TaFe2 in P63/mmc, (10-10) surface by DFT-r2SCAN => surface formation energy 2.9 J/m2
CsRb2TlAt4 in R-3m, (11-26) surface plane by r²SCAN+rVV10 => surface formation energy 0.2 J/m2
ScMoFeRu3Ga2 in Cmme, (111) surface plane by DFT-PBEsol => surface formation energy 2.2 J/m2
TiMo2Fe2Ru4Zn2Sb in I4/mmm, (102) surface by DFT-r2SCAN => surface formation energy 2.3 J/m2
intermetallic ScHfFe6 in P-6m2, (10-12) surface plane by DFT-r2SCAN => surface formation energy 2.4 J/m2
ZnGeSb2 in Pmma, (011) surface plane by r²SCAN+rVV10 => surface formation energy 0.6 J/m2
intermetallic Fe11Co2Pt3 in Pm-3m, (110) surface plane by DFT-r2SCAN => surface formation energy 2.2 J/m2
BeB12N2 in R-3m, (10-14) surface by DFT-r2SCAN => surface formation energy 3.3 J/m2
FeBeSi in P4/nmm, (210) surface, no spin by DFT-r2SCAN => surface formation energy 2.5 J/m2
CdSnAs2 (cadmium tin arsenide) in Pna21, (320) surface plane by r²SCAN+rVV10 => surface formation energy 0.7 J/m2
intermetallic Mn5Co2Al in Pmn21, (122) surface plane by DFT-r2SCAN => surface formation energy 2.0 J/m2
PBr5 (phosphorus pentabromide) in P4/nmm, (101) surface plane by r²SCAN+rVV10 => surface formation energy 0.1 J/m2